Computed values

transition-state theory on ωB97M-V//r2SCAN+rVV10 (no better than guessing on published processes) gives the initial uptake of Ge2H6 with no inhibitor on Ge(100)-(2×1) with H-Ge-Ge-H dimers versus OH-terminated amorphous SiO2 (4.1 groups/nm²) (p_precursor = 10 Pa) (remark: r2SCAN+rVV10 missed its lab check on sticking probabilities; first steps on ideal surfaces, not a film's selectivity; one patch of a glass that a learned potential made; the slab has a lower form; this approach missed its lab check on selectivity; uptake on H-terminated Ge may be too low) a common logarithm of the H-terminated Ge to SiO2 uptake-rate ratio at T = 400 °C of -3.0, a common logarithm of the H-terminated Ge to SiO2 uptake-rate ratio at T = 500 °C of -2.5 and a common logarithm of the H-terminated Ge to SiO2 uptake-rate ratio at T = 600 °C of -2.2.